Q: What does PBEsol on HSE06 geometries give for Ni substituting for Al (Ni_Al) in wurtzite AlN (space group P63mc) (charge 0, spin 3/2, about C3v symmetry, nucleus: Al with 4 N at 1.89 to 1.90 Å, 3.07 Å from the atom with the most spin, mean of 3 alike) (remark: the isotropic part lacks core polarization)?
A: The isotropic hyperfine parameter a for ²⁷Al is 1.23 MHz and the ²⁷Al anisotropic hyperfine constant b (A∥ = a + 2b) is 0.68 MHz.

Q: What does DD-PBE0 on HSE06 geometries give for Na substituting for Al (Na_Al) in alpha-Al2O3 (space group R-3c) (charge +1, spin 3/2, about C3 symmetry, nucleus: Al with 6 O at 1.78 to 2.03 Å, 1.96 Å from the atom with the most spin, mean of 3 alike) (remark: the ground state is unsure; the isotropic part lacks core polarization)?
A: The isotropic hyperfine parameter a for ²⁷Al is -5.63 MHz and the ²⁷Al anisotropic hyperfine constant b (A∥ = a + 2b) is 0.34 MHz.